formula	symmetry	method	formation energy from the elements [eV/atom]
tetragonal RuCuGa$_2$	P4/mmm	r²SCAN	-0.2
triclinic Mn$_5$Fe$_5$C$_4$	P1	r²SCAN	0.1